formula, system, functional, result
monoclinic GaAlO3, +4.5% shear strain between [001] and [010], DFT (PBEsol), hole mass (harmonic mean over directions) 4.016 m_e
rhombohedral barium titanate, +1% biaxial strain in the (0001) plane, DFT (PBEsol), "hole mass (harmonic mean over directions) 1.336 m_e; energy relative to the unstrained cell 2.422 meV/atom; mean in-plane stress, positive in tension 3.129 GPa"